{"formula": "LaAuAs", "sg": "P63/mmc", "xc": "r2SCAN", "density [g/cm3]": 9.43, "crystal binding energy relative to isolated atoms [eV atom⁻¹]": 4.56, "total density of states (TDOS) at E_F [per eV per atom]": 0.09}
{"formula": "Li3YCl6", "sg": "R3, #146", "xc": "r2SCAN", "formation energy from the elements [eV atom⁻¹]": -2.29}
{"formula": "Mn2I3Cl", "sg": "C2", "xc": "a study of an altermagnet's splitting in HSE06 (with r2SCAN+U's k-mesh correction)", "remark": "from a coarse k-mesh", "mean altermagnetic spin-splitting energy calculated with the HSE06 hybrid functional [eV]": 0.066}
{"formula": "Eu2GeO4", "sg": "P21, #4", "xc": "r2SCAN", "volume [Å^3/atom]": 15.8}